Computed values

Compound & Space group & System & Method & ΔE_f [eV] \\
\hline
LiH2N & C2 & neutral H vacancy (site 2 of 2), 32-atom cell, from the pure elements & r2SCAN & 2.27 \\